Simulation summary

## InAlTe3 (Cc, No. 9), cadmium substitutional on aluminum, 1 in 6
r²SCAN results
lattice constant a: 7.543 Å
lattice constant b: 13.18 Å
lattice constant c: 7.379 Å
mean distance from the doped site to its 4 nearest neighbours: 2.824 Å
change in volume per atom: 0.306 %

## SrRu2GeP (I4mm), Pd substituting for Ru, 1 in 10
r²SCAN results
lattice constant a: 4.153 Å
lattice constant c: 10.73 Å
mean distance from the doped site to its 4 nearest neighbours: 2.465 Å
change in volume per atom: 0.290 %